DFT results

1. AgGaSiSe4 (I-4): r²SCAN refractive index for light polarized perpendicular to the c axis 2.640, refractive index for light polarized along the c axis 2.632
2. CuPt-type In<sub>0.5</sub>Ga<sub>0.5</sub>P, at T = 600 K: r²SCAN κ<sub>ph</sub> ∥ a 18 W m-1 K-1, κ<sub>L</sub>,b 18 W m-1 K-1, κ<sub>ph</sub> ∥ c 17 W m-1 K-1
3. calcite-type ScBO<sub>3</sub>, at T = 600 K: r²SCAN κ<sub>ph</sub> ∥ a 8.8 W m-1 K-1, κ<sub>L</sub>,b 8.8 W m-1 K-1, κ<sub>ph</sub> ∥ c 8.0 W m-1 K-1
4. orthorhombic HoAuAl (No. 62): r²SCAN rms Fermi velocity √⟨v_F²⟩ 0.44 ×10⁶ m/s, logarithmic average phonon frequency ω<sub>log</sub> 12 meV, α²F(ω)/ω-weighted RMS phonon energy 16 meV, product λ⟨ω²⟩ of electron-phonon coupling strength and mean-square phonon energy 140 meV², λ-weighted median phonon energy 10 meV, phonon cutoff energy 38 meV
5. triclinic SrAs<sub>2</sub>S<sub>4</sub> (No. 1): r²SCAN+rVV10 mean Sr on-site force constant 71 N/m, mean As on-site force constant 173 N/m, mean S on-site force constant 112 N/m
6. trigonal CsNO<sub>2</sub> (No. 152): r²SCAN phonon cut-off frequency ν<sub>max</sub> 1352 cm⁻¹, DOS-weighted average phonon frequency ω<sub>av</sub> 358 cm⁻¹, equivalent Debye temperature for the first phonon frequency moment 686 K, largest phonon band gap 610 cm⁻¹, zero-point energy 66.5 meV/atom, c<sub>V</sub>(298 K) 0.430 J g⁻¹ K⁻¹
7. GeSi (Pmma): r²SCAN clamped-ion dielectric permittivity ε(∞) 13.4, ionic dielectric constant 0.02, real part of the refractive index 3.66, birefringence magnitude 0.018, sub-bandgap reflectance 0.326, α<sub>el</sub> 8.21 Å³ per formula unit
8. tetragonal Pt<sub>2</sub>CuIn (No. 123): r²SCAN scattering efficiency of the strongest Raman line 0 ×10⁻⁹ per cm per sr, spectrally integrated Raman efficiency (all bands) 0 ×10⁻⁹ per cm per sr